We ran harmonic transition-state theory on RPBE//rev-vdW-DF2 on the reaction Ru(CH2CHCH2)2(cod)* → Ru(CH2CHCH2)(cod)* + CH2CHCH2* on Ru(0001) (cod: 1,5-cyclooctadiene) (remark: it probably has a faster way to split; only an estimate, as no saddle converged; the reactant is unbound in this method, so this means little) and found that its log10 of the forward rate constant in s⁻¹ at 200 °C is 9.5, its log10 of the forward rate constant in s⁻¹ at 300 °C is 10.2 and its log10 of the forward rate constant in s⁻¹ at 400 °C is 10.7.
When the reaction MoO(C2H5)F3* + H* → MoOF3* + C2H6* on Mo(110) is calculated with harmonic transition-state theory on RPBE//rev-vdW-DF2, the log10 of the forward reaction rate per site in s⁻¹ at unit coverages and 200 °C is 2.9, the log10 of the forward reaction rate per site in s⁻¹ at unit coverages and 300 °C is 4.8, the log10 of the forward reaction rate per site in s⁻¹ at unit coverages and 400 °C is 6.1 and the log10 of the reverse rate constant in s⁻¹ at 300 °C, per site at unit coverages is -0.9.